Within DFT (r2SCAN), a (110)-oriented film of Hf2Pt3Pd (about 7 Å thick, with Au for the outermost Pd) (remark: doubtful) is found to have an average DOS within approximately ±0.2 eV of the Fermi level of 0.455 states/eV per atom. The (110) surface of Mg2PdAu8 (space group C2/m) (11.6 Å film) was studied in DFT (r2SCAN), where its average DOS within approximately ±0.2 eV of the Fermi level equals 0.293 states/eV per atom. Within DFT (r2SCAN), the (110) surface of TiV2 (space group I4/mmm) (4.3 Å film) is found to have an average DOS within approximately ±0.2 eV of the Fermi level of 1.779 states/eV per atom. A (001)-oriented surface of CoNi2 (space group Immm) (14.7 Å film) was studied in DFT (PBEsol), where its average DOS within approximately ±0.2 eV of the Fermi level equals 1.048 states/eV per atom, its spin polarization near the Fermi level equals -70.13 % and its maximum spin magnetic moment on a single atom equals 1.772 μB. Within DFT (r2SCAN), a (110)-oriented surface of Ag4CuIn (space group P4/mmm) (8.4 Å film) is found to have an average DOS within approximately ±0.2 eV of the Fermi level of 0.367 states/eV per atom. Within DFT (LDA), a (110)-oriented surface of UNi2In (space group Fm-3m) (9.0 Å film) is found to have an average DOS within approximately ±0.2 eV of the Fermi level of 1.946 states/eV per atom, a spin polarization near the Fermi level of 53.90 % and a maximum spin magnetic moment on a single atom of 1.768 μB. A (100)-oriented surface of CaIrFeGe2 (space group I-4m2) (4.1 Å film) was studied in hybrid DFT (HSE06), where its average DOS within approximately ±0.2 eV of the Fermi level equals 0.300 states/eV per atom, its spin polarization near the Fermi level equals 19.19 % and its maximum spin magnetic moment on a single atom equals 3.006 μB. ZnIn8 (space group I4/mmm) was studied in DFT (PBEsol) (remark: doubtful), where its average DOS within approximately ±0.2 eV of the Fermi level equals 0.407 states/eV per atom. A (111)-oriented surface of PdZn3 (space group Pm-3m) (4.4 Å film) was studied in WC (remark: doubtful), where its average DOS within approximately ±0.2 eV of the Fermi level equals 0.436 states/eV per atom. Within HISS, a (10-10)-oriented surface of La3Pt2NiIn3 (space group P-62m) (13.1 Å film) is found to have an average DOS within approximately ±0.2 eV of the Fermi level of 0.604 states/eV per atom. A (11-20)-oriented surface of SrAu6Ge (space group R-3m) (17.1 Å film) was studied in hybrid DFT (HSE06), where its average DOS within approximately ±0.2 eV of the Fermi level equals 0.241 states/eV per atom. A (100)-oriented surface of YTaGe (space group P4/nmm) (6.0 Å film) was studied in DFT (PBEsol), where its average DOS within approximately ±0.2 eV of the Fermi level equals 1.186 states/eV per atom. Within DFT (LDA), a (001)-oriented surface of Ir2In5 (space group C2/c) (11.4 Å film) is found to have an average DOS within approximately ±0.2 eV of the Fermi level of 0.388 states/eV per atom. Within HSE12s, the (110) surface of CoNiZnGe (space group F-43m) (6.0 Å film) (remark: doubtful) is found to have an average DOS within approximately ±0.2 eV of the Fermi level of 0.413 states/eV per atom and a spin polarization near the Fermi level of 9.84 %. CaAuInGa (space group Cmc21) was studied in r2SCAN-L, where its average DOS within approximately ±0.2 eV of the Fermi level equals 0.323 states/eV per atom. The (100) surface of KCeSe4 (space group P4/nbm) (9.4 Å film) was studied in EV93, where its average DOS within approximately ±0.2 eV of the Fermi level equals 0.586 states/eV per atom, its spin polarization near the Fermi level equals 94.66 % and its maximum spin magnetic moment on a single atom equals 0.941 μB. A (001)-oriented surface of Au5Ag2 (space group C2/c) (14.9 Å film) was studied in HISS, where its average DOS within approximately ±0.2 eV of the Fermi level equals 0.209 states/eV per atom. Co5CuGa4 (space group P4/mmm) was studied in r2SCAN+rVV10, where its average DOS within approximately ±0.2 eV of the Fermi level equals 0.742 states/eV per atom, its spin polarization near the Fermi level equals -26.45 % and its maximum spin magnetic moment on a single atom equals 1.115 μB. A (001)-oriented surface of Zr6N2O (space group Pnnm) (19.5 Å film) was studied in hybrid DFT (HSE06), where its average DOS within approximately ±0.2 eV of the Fermi level equals 0.443 states/eV per atom. Within DFT (LDA), a (11-20)-oriented surface of AgTlO2 (space group R-3m) (6.9 Å film) is found to have an average DOS within approximately ±0.2 eV of the Fermi level of 0.187 states/eV per atom. A (10-10)-oriented film of Co2Ni2Cu (about 8 Å thick (on the ordered crystal's own axes), with Pd for the outermost Ni) was studied in hybrid DFT (HSE06), where its average DOS within approximately ±0.2 eV of the Fermi level equals 0.242 states/eV per atom, its spin polarization near the Fermi level equals -15.19 % and its maximum spin magnetic moment on a single atom equals 2.248 μB. The (11-20) surface of TaNbC (space group P3m1) (6.2 Å film) was studied in DFT (PBEsol), where its average DOS within approximately ±0.2 eV of the Fermi level equals 0.937 states/eV per atom. Y4CTe2 (space group C2/m) was studied in hybrid DFT (HSE06) (remark: doubtful: the average over energy may be far from the value at the Fermi level itself, and can even change the other way), where its average DOS within approximately ±0.2 eV of the Fermi level equals 0.359 states/eV per atom. Within DFT (r2SCAN), a (100)-oriented surface of YCo2Si2 (space group I4/mmm) (3.8 Å film) is found to have an average DOS within approximately ±0.2 eV of the Fermi level of 0.868 states/eV per atom. Within DFT (r2SCAN), a (110) film of Ag3Cu (about 8 Å thick ({100} on the underlying cubic axes)) (remark: doubtful) is found to have an average DOS within approximately ±0.2 eV of the Fermi level of 0.359 states/eV per atom. The (100) surface of CoPdSi (space group P4/nmm) (10.5 Å film) was studied in BEEF-vdW, where its average DOS within approximately ±0.2 eV of the Fermi level equals 0.794 states/eV per atom, its spin polarization near the Fermi level equals -33.56 % and its maximum spin magnetic moment on a single atom equals 0.991 μB. NiAlS2 (space group I-42d) was studied in DFT (PBEsol), where its average DOS within approximately ±0.2 eV of the Fermi level equals 0.570 states/eV per atom, its spin polarization near the Fermi level equals -68.72 % and its maximum spin magnetic moment on a single atom equals 0.754 μB. Within hybrid DFT (HSE06), ZrTiMo2C4 (space group C2/m) is found to have an average DOS within approximately ±0.2 eV of the Fermi level of 0.237 states/eV per atom. TaMn (space group Pm-3m) was studied in hybrid DFT (HSE06), where its average DOS within approximately ±0.2 eV of the Fermi level equals 0.176 states/eV per atom and its average electron speed at the Fermi level equals 8.372 10⁵ m/s. A (010)-oriented surface of Ca2Pt2Cd (space group Immm) (5.8 Å film) was studied in hybrid DFT (HSE06), where its average DOS within approximately ±0.2 eV of the Fermi level equals 0.299 states/eV per atom. Within DFT (PBEsol), a (100) film of LaAu2ZnAl (about 8 Å thick, with Ga for the outermost Al) is found to have an average DOS within approximately ±0.2 eV of the Fermi level of 0.711 states/eV per atom. MgGa5 (space group C2/m) was studied in DFT (r2SCAN), where its average DOS within approximately ±0.2 eV of the Fermi level equals 0.327 states/eV per atom.